Calculated properties

Task: estimate the GGA-PBE result for trigonal Co7MgO8 in P3m1 (+1.5% uniaxial strain along [0001], other dimensions held) (remark: not the ground state).
Answer: largest on-site spin moment 2.556 μ_B, energy relative to the unstrained structure 1.550 meV atom⁻¹ and uniaxial normal stress (compression negative) 3.101 GPa

Q: What does r²SCAN give for cubic perovskite rubidium manganese trifluoride (+0.8% biaxial strain in the (001) plane)?
A: The largest on-site spin moment is 4.580 μ_B, the energy relative to the unstrained structure is 0.586 meV atom⁻¹ and the average in-plane stress (tensile positive) is 1.067 GPa.